Hf3Nb2Al3 (P63/mcm) by rev-vdW-DF2 -> DOS near EF (about ±0.4 eV) 0.716 states/eV per atom